[r2SCAN+rVV10 with PBEsol's Born charges and ε∞] Gd-doped anatase TiO2 with 2 Gd substituting for Ti and 1 oxygen vacancy per 8 formula units, lowest arrangement found, stress-free, space group P1, the ideal anatase cell's axes a ≤ b, single domain at 0 K and fixed strain (remark: this method missed its lab check; the anatase cell is probably only metastable; the anatase cell is partly reconstructed): average static dielectric constant = 25.3, static k-value in the a direction = 28.8, ε_b(0) = 21.6, static permittivity parallel to the c axis = 25.4
[DFT (LDA)] rutile TiO2 with 2 Ti replaced by Ga and 1 oxygen vacancy in a supercell of 8 formula units, lowest arrangement found, (110) film at 0% biaxial strain, space group Cm, the ideal rutile cell's axes a ≤ b, single domain at 0 K and fixed strain (remark: the same calculation in r2SCAN+rVV10 missed its lab check; functionals disagree on whether it's polar; for one orientation of the dopants; undoped rutile TiO2 comes out much too soft): average static dielectric constant = 102, static ε_r perpendicular to the film surface = 79.6, static k-value in the a direction = 126, ε_b(0) = 126, static permittivity parallel to the c axis = 52.8
[DFT (LDA)] CaTiO3-based perovskite alloy with 4 La on the Ca sublattice and 4 Ga on the Ti sublattice per 8 formula units, one quasi-random cell, stress-free, space group P1, pseudocubic axes a ≤ b ≤ c, single domain at 0 K and fixed strain (remark: the same calculation in r2SCAN+rVV10 missed its lab check; the perovskite cell's tilts and polarity may come from its cation order; r2SCAN+rVV10 overestimates undoped CaTiO3's permittivity): average static dielectric constant = 52.2, static k-value in the a direction = 53.1, ε_b(0) = 64.6, static permittivity parallel to the c axis = 38.7
[DFT-PBEsol] t-phase Hf0.5Zr0.5O2 (space group P42/nmc), clamped to the polar phase's (001) plane at 0% biaxial strain, in its own lowest orientation, one quasi-random Hf16Zr16O64 cell (remark: the same calculation in r2SCAN+rVV10 missed its lab check): orientationally averaged static dielectric constant, clamped cell = 71.6, static permittivity normal to the film at fixed strain, with its fourfold axis in the film's plane = 100.1, minimum principal static dielectric constant (clamped, constant strain) = 18.5, intermediate principal component of the static permittivity tensor (clamped) = 96.1, largest eigenvalue of the static dielectric tensor at fixed strain = 100.4
[DFT (LDA)] calcium-doped Hf0.5Zr0.5O2 in the polar Pca2_1 phase, Ca on 3.12% of cation sites with compensating V_O on 1.56% of O sites, (111) film at +2% biaxial strain, one quasi-random Zr16Hf15CaO63 cell (remark: not checked against measurements): orientationally averaged static dielectric constant, clamped cell = 25.9, out-of-plane static relative permittivity of the film, strain-clamped = 26.3, ε_∞ (mean) = 5.26, κ along the long axis a (static, fixed strain) = 21.9, low-frequency dielectric constant along [010], clamped cell = 27.6, static relative permittivity ε_r along the polar c-axis at constant strain = 28.4
[DFT (LDA)] anatase cell of 8 TiO2 units with 1 of its titanium atoms replaced by tin, (001) film at -2% biaxial strain, space group P-42m, the ideal anatase cell's axes a ≤ b, single domain at 0 K and fixed strain (remark: the same calculation in r2SCAN+rVV10 missed its lab check; its symmetry isn't settled): average static dielectric constant = 29.7, static ε_r perpendicular to the film surface = 22.1, static k-value in the a direction = 33.5, ε_b(0) = 33.5, static permittivity parallel to the c axis = 22.1
[DFT-r2SCAN] silicon-doped ZrO2 in the polar Pca2_1 phase, Si on 6.25% of cation sites, (111) film at -2% biaxial strain, one quasi-random Zr30Si2O64 cell (remark: not checked against measurements; the polar phase is strongly distorted; linear only in small fields): orientationally averaged static dielectric constant, clamped cell = 31.5, out-of-plane static relative permittivity of the film, strain-clamped = 33.6, κ along the long axis a (static, fixed strain) = 19.5, low-frequency dielectric constant along [010], clamped cell = 31.5, static relative permittivity ε_r along the polar c-axis at constant strain = 43.3
[r2SCAN+rVV10 with PBEsol's Born charges and ε∞] rutile modification of TiO2, (111) film clamped to the lattice of RhO2, space group C2/m, the ideal rutile cell's axes a ≤ b, single domain at 0 K and fixed strain (remark: this method missed its lab check; its symmetry isn't settled; undoped rutile TiO2 comes out much too soft): average static dielectric constant = 227, static ε_r perpendicular to the film surface = 279, static k-value in the a direction = 151, ε_b(0) = 151, static permittivity parallel to the c axis = 378
[r2SCAN+rVV10] silicon-doped Hf0.5Zr0.5O2 in the polar Pca2_1 phase, Si on 3.12% of cation sites, stress-free, one quasi-random Zr16Hf15SiO64 cell: orientationally averaged static dielectric constant, clamped cell = 23.0, κ along the long axis a (static, fixed strain) = 20.2, low-frequency dielectric constant along [010], clamped cell = 24.4, static relative permittivity ε_r along the polar c-axis at constant strain = 24.5
[DFT-r2SCAN] P21/c HfO2 with 6.25% of the cations replaced by Al, charge-balanced by O vacancies at 1.56% site concentration, clamped to the polar phase's (001) plane at +2% biaxial strain, in its own lowest orientation, one quasi-random Hf30Al2O63 cell (remark: not checked against measurements): orientationally averaged static dielectric constant, clamped cell = 17.4, out-of-plane static dielectric constant at constant strain, long and twofold axes lying in the film plane = 19.6, ε_∞ (mean) = 4.43, minimum principal static dielectric constant (clamped, constant strain) = 14.8, intermediate principal component of the static permittivity tensor (clamped) = 17.6, largest eigenvalue of the static dielectric tensor at fixed strain = 19.9
[DFT-r2SCAN] Be-doped tetragonal (P42/nmc) HfO2 with Be on 3.12% of cation sites and compensating vacancies on 1.56% of O sites, clamped to the polar phase's (001) plane at 0% biaxial strain, in its own lowest orientation, one quasi-random Hf31BeO63 cell (remark: the same calculation in r2SCAN+rVV10 missed its lab check; the tetragonal cell is distorted, and is tetragonal only on average): orientationally averaged static dielectric constant, clamped cell = 33.3, static permittivity normal to the film at fixed strain, with its fourfold axis in the film's plane = 37.1, minimum principal static dielectric constant (clamped, constant strain) = 19.5, intermediate principal component of the static permittivity tensor (clamped) = 37.1, largest eigenvalue of the static dielectric tensor at fixed strain = 43.3
[DFT-PBEsol] NaCl-type MgO, (001) film clamped to the lattice of TiN, space group Fm-3m, pseudocubic axes a ≤ b, single domain at 0 K and fixed strain (remark: not checked against measurements; functionals give different space groups; r2SCAN+rVV10 misses the rise in permittivity seen in real (Be,Mg)O films): average static dielectric constant = 10.0, static ε_r perpendicular to the film surface = 10.3, static k-value in the a direction = 9.92, ε_b(0) = 9.92, static permittivity parallel to the c axis = 10.3